Computed values

rutile RuO₂, +6.75% shear deformation between [100] and [001] / DFT (LDA) / density of states within about 0.2 eV of the Fermi level: 0.574 states/eV per atom / energy relative to the unstrained cell: 17.01 meV/atom / shear stress: 7.943 GPa